Calculated properties

## NaLi$_{3}$Ta$_{4}$O$_{12}$ in R32, no. 155
r2SCAN results
remark: doubtful
harmonic average of the effective mass of holes over crystal directions: 4.333 m_0

## SnSeS in P1, no. 1
PBE+D3(BJ) results
harmonic average of the effective mass of holes over crystal directions: 0.648 m_0

## Zn$_{3}$AlGaO$_{6}$ in Pm, no. 6
PBE results
harmonic average of the effective mass of holes over crystal directions: 1.118 m_0
ΔE$_{mix}$ vs. R3m Zn$_{3}$Ga$_{2}$O$_{6}$ and R3m Zn$_{3}$Al$_{2}$O$_{6}$: 0.779 meV atom⁻¹

## LiBaGaP$_{2}$ in I$\bar{4}$m2, no. 119
PBEsol results
harmonic average of the effective mass of holes over crystal directions: 0.253 m_0

## MgCdZnHgTe$_{4}$ in Aem2, no. 39
GLLB-SC results
harmonic average of the effective mass of holes over crystal directions: 0.222 m_0

## KAgAlF$_{5}$ in Pmmm, no. 47
PBEsol results
remark: doubtful
harmonic average of the effective mass of holes over crystal directions: 4.913 m_0

## Sr6AlGaN6 in P-6
PBE results
remark: doubtful
harmonic average of the effective mass of holes over crystal directions: 1.605 m_0

## Hf$_{2}$TiSnO$_{8}$ in P2, no. 3
PBE results
remark: doubtful
harmonic average of the effective mass of holes over crystal directions: 4.118 m_0

## Y3LuNi4Sb4 in P-43m
r2SCAN results
harmonic average of the effective mass of holes over crystal directions: 0.222 m_0
maximum zone-centre phonon frequency ω$_{max}$ of the modelled cell: 209.0 cm-1
ΔE$_{mix}$ vs. F$\bar{4}$3m LuNiSb and F$\bar{4}$3m YNiSb: 2.34 meV atom⁻¹

## tetradymite-type Bi2Te2Se in R-3m, sheet, 3 layers
r2SCAN results
harmonic average of the effective mass of holes over crystal directions: 1.158 m_0

## 4H-CdI$_{2}$ in P6$_{3}$mc, no. 186, 2D slab, 1 monolayer
PBE+D3(BJ) results
harmonic average of the effective mass of holes over crystal directions: 0.725 m_0

## ordered Sn$_{2.5}$Ge$_{0.5}$N$_{4}$ in Pm, no. 6
LDA results
remark: doubtful: the gap is so narrow that the bands may be inverted
harmonic average of the effective mass of holes over crystal directions: 2.141 m_0

## RbSrCl3 in No. 63
PBE+D3(BJ) results
harmonic average of the effective mass of holes over crystal directions: 1.754 m_0

## Hf2SnGeO8 in Immm
PBEsol results
harmonic average of the effective mass of holes over crystal directions: 1.648 m_0

## BaGeO3 in P63/mmc
PBE results
harmonic average of the effective mass of holes over crystal directions: 2.286 m_0

## CsMgBr3 in R-3m
r2SCAN results
harmonic average of the effective mass of holes over crystal directions: 1.291 m_0

## Ag$_{2}$TaSbO$_{6}$ in R$\bar{3}$, no. 148
PBE results
harmonic average of the effective mass of holes over crystal directions: 1.915 m_0
G$_{H}$: 80.59 GPa
Young's modulus E in the Hill approximation: 209.3 GPa
maximum zone-centre phonon frequency ω$_{max}$ of the modelled cell: 819.5 cm-1
Poisson's ratio (Voigt–Reuss–Hill average): 0.299
isotropic aggregate V$_{P}$: 5.828 km s⁻¹

## K$_{4}$Ta$_{3}$NbS$_{12}$ in R3m, no. 160
MS2 results
harmonic average of the effective mass of holes over crystal directions: 0.689 m_0

## ZrS2 in Pca21
PBE results
harmonic average of the effective mass of holes over crystal directions: 0.377 m_0

## MnBi$_{2}$Se$_{2}$Te$_{2}$ in R3m, no. 160
PBE+D3(BJ) results
harmonic average of the effective mass of holes over crystal directions: 0.135 m_0
largest atomic spin magnetic moment: 4.210 Bohr magnetons

## Cd6TeSSe4 in No. 8
PBEsol+D3 results
harmonic average of the effective mass of holes over crystal directions: 0.165 m_0

## Ge$_{2}$SnSiO$_{8}$ in P1, no. 1
PBEsol results
remark: doubtful
harmonic average of the effective mass of holes over crystal directions: 7.275 m_0

## Mg2SiGeO6 in Cm
PBEsol results
remark: doubtful
harmonic average of the effective mass of holes over crystal directions: 2.772 m_0

## ZnSiN$_{2}$ in P2$_{1}$/c, no. 14
LDA results
remark: doubtful
harmonic average of the effective mass of holes over crystal directions: 1.213 m_0

## Y2GeSiO7 in Cm
r2SCAN results
remark: doubtful
harmonic average of the effective mass of holes over crystal directions: 2.814 m_0

## SnGe$_{2}$S$_{2}$O$_{4}$ in P1, no. 1
PBEsol results
remark: doubtful
harmonic average of the effective mass of holes over crystal directions: 2.614 m_0

## BaCaW$_{2}$O$_{8}$ in I$\bar{4}$, no. 82
PBEsol results
remark: doubtful
harmonic average of the effective mass of holes over crystal directions: 2.362 m_0

## InAlO$_{3}$ in R32, no. 155
PBE results
remark: doubtful
harmonic average of the effective mass of holes over crystal directions: 1.856 m_0

## Na$_{2}$Li$_{2}$Ta$_{3}$NbO$_{12}$ in R3, no. 146
LDA results
harmonic average of the effective mass of holes over crystal directions: 2.362 m_0
G$_{H}$: 80.93 GPa
Young's modulus E in the Hill approximation: 200.7 GPa
stiffness matrix element C11: 233.8 GPa
stiffness matrix element C12: 56.43 GPa
stiffness matrix element C13: 82.60 GPa

## Mg$_{3}$Al$_{2}$Si$_{3}$N$_{8}$ in Pm, no. 6
PBEsol results
remark: doubtful
harmonic average of the effective mass of holes over crystal directions: 1.376 m_0

## PI3 in R-3
LDA results
harmonic average of the effective mass of holes over crystal directions: 1.006 m_0
G$_{H}$: 16.85 GPa
Young's modulus E in the Hill approximation: 42.50 GPa
stiffness matrix element C11: 59.89 GPa
stiffness matrix element C12: 16.45 GPa
stiffness matrix element C13: 17.00 GPa

## Zn$_{3}$CdTeSe$_{3}$ in R3m, no. 160
PBEsol results
harmonic average of the effective mass of holes over crystal directions: 0.202 m_0
ΔE$_{mix}$ vs. P$\bar{4}$3m Zn$_{3}$CdTe$_{4}$ and P$\bar{4}$3m Zn$_{3}$CdSe$_{4}$: 15.20 meV atom⁻¹